With ωB97M-V//ωB97X-D3(BJ), we obtain for the gas-phase dissociative electron attachment e⁻ + BH2(NHtBu) → BH(NHtBu)⁻ + H (remark: not checked against measurements) a thermochemical onset at 0 K of 4.55 eV.
Calculations on CHC(CH)CH adsorbed on Si-terminated hexagonal MoSi2(10-11) with rev-vdW-DF2 yield a minimum adsorbate–surface C–Si distance of 1.84 Å, a minimum adsorbate–surface C–Mo distance of 2.31 Å, a longest C-H bond length in the adsorbate of 1.10 Å and a length of the longest C-C bond within the adsorbed species of 1.49 Å.
Calculations on a substrate-free HfO2 film 8 cation layers thick, cut parallel to the (011) plane of the monoclinic P21/c crystal (with 1 × (O added as a peroxide) on each face per 37 Å² cell) with LDA on r²SCAN+rVV10 geometries (remark: not checked against measurements) yield a surface energy per unit area (mean of both faces, relative to the crystal and free O2 at 0 K) of 1.74 J/m2, an energy with respect to the bulk monoclinic (P21/c) phase and isolated O2 at 0 K of 505.9 meV per cation, an energy to add oxygen from O2 to the adsorbate-free film as peroxide, per added atom (negative if downhill) of -0.215 eV and a magnitude of the vacuum-level offset between the two faces of 0.00 eV.
With ωB97M-V/SMD//B3LYP-D4, we obtain for the third transition state in the aqueous cleavage of the Si-Ge bond of SiH(OH)2-GeH3 (a cluster model of SiGe) by F⁻ (3 further explicit waters, etchant at 1 mol/L, associative path; at this point: H transfer) an IAO-derived charge of the silicon center of 1.70 e and an IAO partial charge of the leaving germanium atom of -0.10 e.
With rev-vdW-DF2, we obtain for decomposition of adsorbed CCCCC to adsorbed CCCC and adsorbed atomic carbon on Al/Co-terminated CoAl(110) (remark: this method missed its lab check) a transition-state energy relative to the adsorbed reactant of 1.44 eV.
Calculations on ruthenium interstitial in amorphous HfAl2O5 (charge 0, mean over cells) with DFT-r2SCAN (remark: not checked against measurements; a learned potential made the glass; an electronic state is unsure; a lower path may be missing; a saddle is unconfirmed) yield an energy barrier to migrate 10 Å from the most stable site of 3.20 eV.
With transition-state theory on CCSD(T)//PBE0-D3(BJ), we obtain for the gas-phase reaction GeH3(NEtMe) → GeH4 + MeN=CHMe (remark: not checked against measurements) a log10 k_uni (s⁻¹) in the high-pressure limit at 200 °C of -21.6, a log10 k_uni (s⁻¹) in the high-pressure limit at 300 °C of -15.4 and a log10 k_uni (s⁻¹) in the high-pressure limit at 400 °C of -11.1.
With RPBE, we obtain for a Ge dangling bond (backed by three Ge) near the interface of nitrided GeO2 on Ge(001) (0.9 Å into the Ge from interface 2, total charge 0, reaction: Ge• + H2 → Ge-H + H) (remark: one path at one site in one model; the released atom ends up bonded, not free; not checked against measurements) an initial-state energy on the reaction path, measured from the bare neutral dangling bond and isolated H2 of 0.25 eV, a relative energy of the transition state (zero: separated neutral dangling bond and H2 gas molecule) of 2.12 eV, an energy of the final state with respect to the neutral dangling bond plus free H2 of 1.25 eV and a ΔE(∞), reactants and products each at infinite separation of 1.99 eV.
With one-shot HSE06 on r²SCAN+rVV10 orbitals and geometries, we obtain for an isolated slab of 6 cation layers cleaved from bulk α-Ga2O3 (corundum, R-3c) along the (0001) plane (indexed on a 5.0 × 5.0 × 13.4 Å cell, with 1 H2O taken up on each face per 22 Å² cell) (remark: not checked against measurements; sensitive to the arrangement of H) a shift in bulk-based ionization potential from the bare-slab value (averaged over both surfaces) of 0.76 eV.
With optB88-vdW//rev-vdW-DF2, we obtain for the conversion of surface-bound IrCl3 and SiH3 into surface-bound IrCl2 and SiH3Cl on Ir(111) (remark: this method puts whole depositions too far uphill; a bond is so stretched that an adsorbate may be little more than its pieces) a ΔEr (each adsorbed species calculated separately) of 0.52 eV.
With HSE06 ΔSCF on r²SCAN+rVV10 geometries, we obtain for a C atom (in C7H11HfN; bonded to 3 H and N; one of 2 alike) of the adsorbed product of the step O-H* + O-Hf(C5H5)(NMe2)2* → (O)2Hf(C5H5)(NMe2)* + HNMe2 (earlier: HfCp(NMe2)3 binds at O-H and loses NMe2 as HNMe2) on amorphous SiO2 surface at a coverage of 4.1 OH per nm² (coverage 0.69 per nm²) (remark: not checked against measurements; one small patch, and a learned potential made the glass; the surface is metastable, as it has a lower form; the product may have lower forms) a C 1s core-level shift relative to C bonded to 3 H and one N in gas-phase CpHf(NMe2)3 of 0.51 eV.
With HSE06 on r²SCAN geometries, we obtain for an O atom (neighbours Zn at 1.99 Å (which has 4 O), Zn at 1.99 Å (4 O), In at 2.16 Å (5 O), In at 2.26 Å (6 O); 2.7 Å from the defect) at interstitial H (charge 0; as H on metal; nearest metals Zn at 1.7 Å, In at 2.0 Å, Zn at 3.1 Å, In at 3.2 Å and Ga at 3.3 Å) in In-Ga-Zn oxide (amorphous, 2:1:2 metal atomic ratio) (remark: a learned potential made the glass; the structure isn't a minimum in HSE06; this form is never the stable one in HSE06) a s-projected atomic spin population (PAW sphere) of 0.003 electrons and a p component of the local spin magnetization in the PAW sphere of 0.071 electrons.
Calculations on the Cr(CO)6 adsorption complex on Si0.5Ge0.5(100)-(2x1) at an hydrogen coverage of one atom per dimer atom (coverage 0.82 per nm², intact) with r²SCAN+rVV10 (remark: not checked against measurements; one random arrangement of the alloy) yield an adsorption energy (negative if bound) of -0.41 eV.
With DFT-PBEsol, we obtain for the bcc Nb(110) / hcp Ru(0001) junction (listed from the bottom up, matched at 9:11 surface cells, strained by up to 0.1%, each crystal's close-packed rows turned from the last one's by 5°) (remark: the same calculation in r2SCAN missed its lab check; an idealized interface) a Wa for Ru over Nb of 5.08 J/m2.
Calculations on the cleavage of the B–N bond by HF in water for the B(OH)2-NHSiH3 cluster model of SiBN (3 further explicit waters, etchant at 1 mol/L, an alternative to the lowest path found, associative path) with r²SCAN-D4/SMD//B3LYP-D4 (remark: this method missed its lab check) yield a Gibbs free energy of activation ΔG‡ at 25 °C for the greatest climb from the reactants or any previously reached minimum of 69.1 kJ mol⁻¹.
With HSE06-D3//r²SCAN+rVV10, we obtain for adsorption system of SiCl4 on hydroxylated TiO2(001) (anatase), 4.7 terminal OH nm^-2 (coverage 0.78 per nm², intact) (remark: not checked against measurements; the real surface's reconstruction is left out) an adsorption energy (negative if bound) of -0.85 eV.